Computed values

amorphous oxide with a metal composition of In:Ga:Zn = 3:1:1, Zn atom (neighbours O at 1.89, 1.94, 1.96 and 2.06 Å; nearest metal In at 2.97 Å; 2.29 Å from the defect) at interstitial H (charge +1; as a hydroxyl; nearest metals Zn at 2.3 Å, Zn at 2.5 Å, In at 2.6 Å, In at 2.8 Å and In at 2.8 Å) by LAK on r2SCAN geometries (remark: such values missed their lab check; a learned potential made the glass; includes a lasting rearrangement of the glass) => nuclear quadrupole coupling constant C_Q of ⁶⁷Zn 32.6 MHz, asymmetry parameter of the nuclear quadrupole interaction 0.60
clean Co(0001), C atom (in C2H6N; bonded to 3 H and N; one of 2 alike) of the adsorbed product of the step Ti(NMe2)4 → Ti(NMe2)3* + NMe2*, coverage 1.19 × 10¹⁴ cm⁻² by r2SCAN on r2SCAN+rVV10 geometries (remark: the product may have lower forms) => ground-state QTAIM charge of C 0.36 e, Q_Bader of C (final state, incl. core-hole charge) -0.74 e, extra electrons in the adsorbate's Bader volumes with the core hole relative to the ground state (overestimate of charge transfer) 0.61, spread of the C 1s initial-state shifts across like atoms (highest minus lowest) 0.30 eV
atomic magnesium at the coherent boundary between (111)-oriented Cu and two-layer h-BN, one impurity atom per 0.66 nm², near-coincidence match of 1:1 surface cells, in-plane rotation 0°, misfit accommodated by straining BN 0.7% and 0.7% by RPBE+D4 (remark: the same calculation in r2SCAN missed its lab check; an idealized interface, with no sites tried inside the BN; its dispersion energy is unsure; its electronic state is unsure) => Rice-Wang change in work of separation per solute atom, solute on the Cu fracture surface (negative if embrittling) -0.23 eV
pristine (010) facet of Pnma NiSi (smallest lattice constant b), surface Si atom (bonded to 4 Ni and Si, and to Cl of the adsorbate; 0.1 Å above the adsorbate-free surface's top heavy atom; one of 2 alike) beside reacted WCl5 (split into Cl4W (on Ni and Si) and Cl (on Si)), coverage 0.89 × 10¹⁴ cm⁻² by r2SCAN on r2SCAN+rVV10 geometries (remark: the thin slab distorts; the surface is metastable, as it has a lower form; other products may be lower) => ground-state QTAIM charge of Si 0.88 e, Q_Bader of Si (final state, incl. core-hole charge) 0.10 e, spread of the Si 2p3/2 initial-state shifts across like atoms (highest minus lowest) 0.12 eV